DFT results

HgCs (space group P-1, No. 2) (structure optimized with r2SCAN, axes chosen so that c > b > a) was studied in r²SCAN with spin–orbit coupling + Boltzmann transport with a constant mean free path (remark: the same calculation in r2SCAN missed its lab check; the mean Hall coefficient's sign depends on the scattering that is assumed), where its ordinary weak-field Hall coefficient at 295 K (negative if electron-like) (averaged over directions) equals 4.92 ×10⁻¹⁰ m³/C.